PBE+D3(BJ) predicts that a two-dimensional (2D) nanosheet of ScSbSeTe2 (double layer, interlayer rotation 180°, Se at the Sc top site) has a cell length a of 4.088 angstrom, a mean distance to the closest neighbouring atom of 2.847 angstrom, a geometric thickness (center to center of the outermost atoms) of 16.94 angstrom and a spacing d between monolayer centers in the bilayer of 9.947 angstrom.